First-principles data

formula	symmetry	case	method	remark	result
Ga3AlPAs3	Cm	+2.4% biaxial strain in the (010) plane	DFT-r2SCAN	-	maximum distance from As to its first-shell neighbors 2.518 angstrom; lattice strain Δd/d_0 of the (010) planes -1.126 %
SnZnPAs	Pmm2, orthorhombic	uniaxial [010] strain of +1%	DFT-PBE	-	maximum distance from As to its first-shell neighbors 2.645 angstrom; mean strain normal to the load axis -0.246 %
Sn6As3I2Cl	C2/m	at 1 GPa	DFT-PBE	-	maximum distance from As to its first-shell neighbors 2.949 angstrom; relative change in volume ΔV/V_0 -2.586 %
AlB3As4	Imm2	at 4.5 GPa	r2SCAN+D3(BJ)	-	maximum distance from As to its first-shell neighbors 2.119 angstrom; relative change in volume ΔV/V_0 -4.110 %
gamma-lithium arsenate	-	(001) in-plane biaxial strain of -0.75%	DFT-PBE	-	maximum distance from As to its first-shell neighbors 1.729 angstrom; lattice strain Δd/d_0 of the (001) planes 0.582 %
TlInAsBr	Fmmm	+1% biaxial strain in the (100) plane	DFT-PBEsol	-	maximum distance from As to its first-shell neighbors 2.647 angstrom; lattice strain Δd/d_0 of the (100) planes -0.616 %
NiAsSe3	C2/m, monoclinic	(001) in-plane biaxial strain of -2.4%	rev-vdW-DF2	-	maximum distance from As to its first-shell neighbors 2.616 angstrom; lattice strain Δd/d_0 of the (001) planes 4.353 %
In8P5As3	Pm, monoclinic	uniaxial [100] strain of +0.8%	DFT-PBE	-	maximum distance from As to its first-shell neighbors 2.679 angstrom; mean strain normal to the load axis -0.150 %
Zn2As3I	C2/c, monoclinic	uniaxial [010] strain of -1.5%	DFT-PBE	-	maximum distance from As to its first-shell neighbors 2.562 angstrom; mean strain normal to the load axis 0.423 %
In5N2As3	C2, monoclinic	(001) in-plane biaxial strain of -1.5%	DFT-PBEsol	-	maximum distance from As to its first-shell neighbors 2.641 angstrom; lattice strain Δd/d_0 of the (001) planes 1.489 %
B4NP2As	Amm2	at 12 GPa	DFT-PBEsol	-	maximum distance from As to its first-shell neighbors 1.992 angstrom; relative change in volume ΔV/V_0 -5.850 %
GaIn3SbAs3	Pmm2, orthorhombic	(001) in-plane biaxial strain of -1%	DFT-r2SCAN	-	maximum distance from As to its first-shell neighbors 2.646 angstrom; lattice strain Δd/d_0 of the (001) planes 1.018 %
Ca2Mg4AsBi3	Cm, monoclinic	uniaxial [001] strain of -1.2%	DFT-PBE	-	maximum distance from As to its first-shell neighbors 2.780 angstrom; mean strain normal to the load axis 0.322 %
Ga5As3Sb2	Cm, monoclinic	(001) in-plane biaxial strain of -1.5%	DFT-PBE	-	maximum distance from As to its first-shell neighbors 2.515 angstrom; lattice strain Δd/d_0 of the (001) planes 1.096 %
Ga4PAs3	Pm, monoclinic	pressure: 0.5 GPa	DFT-PBEsol	-	maximum distance from As to its first-shell neighbors 2.455 angstrom; relative change in volume ΔV/V_0 -0.673 %
Al2PAs	Cm, monoclinic	pressure: 6 GPa	DFT-PBEsol	-	maximum distance from As to its first-shell neighbors 2.404 angstrom; relative change in volume ΔV/V_0 -6.372 %
In2Al2NAs3	Pm	+1.2% uniaxial strain along [100]	DFT (LDA)	-	maximum distance from As to its first-shell neighbors 2.641 angstrom; mean strain normal to the load axis -0.410 %
In3P2As	Pmm2, orthorhombic	(001) in-plane biaxial strain of +1%	DFT-r2SCAN	-	maximum distance from As to its first-shell neighbors 2.640 angstrom; lattice strain Δd/d_0 of the (001) planes -1.112 %
black arsenic	-	-	PBE+D3(BJ)	-	maximum distance from As to its first-shell neighbors 2.512 angstrom
AlGa5As6	Cm, monoclinic	uniaxial [001] strain of +0.8%	DFT-PBEsol	-	maximum distance from As to its first-shell neighbors 2.473 angstrom; mean strain normal to the load axis -0.191 %
Sn2AsBr	Amm2, orthorhombic	uniaxial [100] strain of -1.5%	rev-vdW-DF2	-	maximum distance from As to its first-shell neighbors 2.643 angstrom; mean strain normal to the load axis 0.487 %
Ga3InN2As2	Pm, monoclinic	pressure: 8 GPa	DFT-PBE	-	maximum distance from As to its first-shell neighbors 2.588 angstrom; relative change in volume ΔV/V_0 -7.761 %
InGaAsSb	Pmm2	+0.75% biaxial strain in the (001) plane	DFT-PBEsol	-	maximum distance from As to its first-shell neighbors 2.646 angstrom; lattice strain Δd/d_0 of the (001) planes -0.779 %
Ga5In2As7	P1, triclinic	(100) in-plane biaxial strain of -1.2%	DFT-r2SCAN	-	maximum distance from As to its first-shell neighbors 2.627 angstrom; lattice strain Δd/d_0 of the (100) planes 0.745 %
GaInPAs	Cm, monoclinic	(001) in-plane biaxial strain of -1.5%	DFT-PBE	-	maximum distance from As to its first-shell neighbors 2.632 angstrom; lattice strain Δd/d_0 of the (001) planes 1.162 %
Cu2As2O7	C2	-1% biaxial strain in the (100) plane	DFT-PBE	not the ground state	maximum distance from As to its first-shell neighbors 1.765 angstrom; lattice strain Δd/d_0 of the (100) planes 0.650 %
Al7P3As4	C2, monoclinic	(001) in-plane biaxial strain of +1%	DFT-PBE	-	maximum distance from As to its first-shell neighbors 2.493 angstrom; lattice strain Δd/d_0 of the (001) planes -0.753 %
Ga5As4Sb	Imm2	+1% biaxial strain in the (010) plane	DFT-PBEsol	-	maximum distance from As to its first-shell neighbors 2.492 angstrom; lattice strain Δd/d_0 of the (010) planes -0.487 %
GaAl5As4Sb2	P1, triclinic	(100) in-plane biaxial strain of -2%	DFT-PBE	-	maximum distance from As to its first-shell neighbors 2.488 angstrom; lattice strain Δd/d_0 of the (100) planes 1.260 %
NbTaAsP	Imm2, orthorhombic	-	DFT-PBE	-	maximum distance from As to its first-shell neighbors 2.629 angstrom
AlInAsP	Pmm2, orthorhombic	(001) in-plane biaxial strain of -2%	DFT-PBEsol	-	maximum distance from As to its first-shell neighbors 2.584 angstrom; lattice strain Δd/d_0 of the (001) planes 2.162 %
WAs2	C2/m	+3% uniaxial strain along [100]	DFT-PBE	-	maximum distance from As to its first-shell neighbors 3.023 angstrom; mean strain normal to the load axis -0.610 %